r2SCAN predicts that NaAsTeO6 (space group P312) has a calculated E_gap of 3.6 eV.

HSE06 gives Sr2GeS4 (space group P21/m) a calculated E_gap of 3.4 eV.

HSE06 gives Na2BeF4 (sodium tetrafluoroberyllate) (space group Fddd) a calculated E_gap of 9.1 eV.

r2SCAN gives Hf2Ge2TeSe (space group P4/nmm) a calculated E_gap of 0.0 eV.

As measured, PbCl2 (Pnma) has a band gap of 4.86 eV (orthorhombic, 5 K, from n=1 and n=2 excitons, assumed hydrogenic, exciton series). HSE06 predicts that cotunnite PbCl2 (space group Pnma) has a calculated E_gap of 4.8 eV.

DD-r²SCANH with spin-orbit coupling gives Li4PbSnS4 (space group P3m1) a calculated E_gap of 1.6 eV.

HSE06 predicts that MgBeO2 (space group Pna21) has a calculated E_gap of 6.6 eV.

HSE06 gives AuRbCl3 (space group I4/mmm) a calculated E_gap of 0.8 eV.

optB86b-vdW gives NbI3Br2 (space group P63/mmc) a calculated E_gap of 1.4 eV.

r2SCAN gives AgCsF5 (space group P21) a calculated E_gap of 1.0 eV.

r²SCAN+rVV10 predicts that Ca4Rb3Cs5Cl16 (space group Pmc21) (no spin) has a calculated E_gap of 5.1 eV.

HSE06 predicts that BeSiN2 (space group Cm) has a calculated E_gap of 6.1 eV.